H hopping along O-Si⁴⁺-O in amorphous SiO2, model A (around 100: Si-O-Si 144° and 140°) with charge +1 was studied in HSE06 (VASP, on relaxed structures), where its formation energy relative to the atom in crystalline Si and a host with the same charge equals -5.00 eV.
Within a tunnelling model on HSE06+SOC, the Si₀.₅Ge₀.₅/amorphous Ti₀.₆₂(Si,Ge)0.38 interface (sample 3) with Ga in place of Si at site 1 of layer 2 (neighboring atoms: 1 Ge and 3 Si) is found to have a log10 of the contact resistivity in Ω cm² of -9.02.
Within r²SCAN (our DFT code, on a learned potential's structure, mesh ang: 32), a Σ5(210) grain boundary in Mo with O for its tight atom is found to have a segregation energy per defect of -2.95 eV.
Within HSE06+SOC, substitutional C on Si site 4 (3 Ti and 3 Si neighbors) in layer 2 of the a-Ti₀.₅₀Si₀.₅₀/Si interface (sample 14) is found to have a segregation energy from the bulk of 0.11 eV and a shift of the electron barrier of 0.219 eV.
Within r²SCAN (VASP, relaxed), S in a void on the film side of the a-Ti₀.₅₀Si₀.₅₀/Si interface (sample 1, site 2, coordinated by 1 Ti and 4 Si) is found to have a segregation energy from the bulk of -2.53 eV, a shift of the electron barrier of 0.057 eV and a volume added by the dopant of 9.43 Å³.
a Σ11(113) grain boundary in Rh with B for its tight atom was studied in PET-MAD (a learned potential), where its segregation energy per defect equals -0.41 eV, its boundary energy equals -0.11 J/m² and its excess volume equals 0.663 Å.
B hopping along Si⁰-Si²⁺-O at a Si(001)/SiO2 interface, model A (entry 47: Si-Si 2.36 Å, Si-O-Si 147°) with charge +1 was studied in HSE06 (CP2K, on relaxed structures, auxiliary basis: admm-tz2p, mesh: 1), where its formation energy relative to the atom in crystalline Si and a host with the same charge equals 1.83 eV.
Within CCSD(T) at the basis limit, the insertion of Al(OH) into H3Si-F is found to have a binding energy of the complex of 10.35 kJ/mol, an insertion barrier of 65.34 kJ/mol and a reaction energy of -130.01 kJ/mol.